At the GGA-PBE level, HfZrNb2N4 in P-6m2 shows a calculated band gap Eg of 0.00 eV.

According to r²SCAN, calcite-type MgCO3 has a calculated band gap Eg of 5.73 eV.

According to revPBE, orthorhombic W2AgPt in Pmm2 has a calculated band gap Eg of 0.00 eV.

At the PBEsol+SOC level, trigonal BaMg2P2 in P-3m1 (on the lattice of BaCd2P2) shows a calculated band gap Eg of 1.07 eV.